| compound | space group | system | functional | remark | result |
|---|---|---|---|---|---|
| Ta13W3 | Amm2 | neutral O interstitial, 32-atom cell | r2SCAN+D3(BJ)-ATM | - | density of electronic states g(E) within roughly 0.4 eV on either side of the Fermi level 0.959 states/eV per atom |
| HfS2Br2 | - | sheet | LAK | - | EA 4.15 eV |
| Ba2Ir2Al7In | #10 | - | hybrid DFT (HSE06) | - | calculated band gap Eg 0.00 eV |
| MnRhPt6 | #139 | - | PBEsol+DMFT | - | largest persistent d-electron local moment in the paramagnet 4.154 Bohr magnetons; largest instantaneous d-shell magnetic moment 4.239 Bohr magnetons |
| MgPt5Ag2 (1 0 0) surface | #139 | slab thickness = 9.8 Å | DFT (r2SCAN) | - | γ_surf 1.70 J m⁻² |
| Rb2Sb2Al2O7 (10-11) surface | #164 | slab thickness = 12.7 Å | DFT (r2SCAN) | - | γ_surf 0.89 J m⁻² |
| La2PtPd5 | #55 | Zn(Pt), sublattice concentration 1/4 | DFT (r2SCAN) | doubtful: it includes the strain energy of another functional's geometry | energy of substitution 0.55 eV |
| NiCuAl2 (1 1 0) surface | #225 | slab thickness = 6.2 Å | HISS | doubtful | work function 4.94 eV |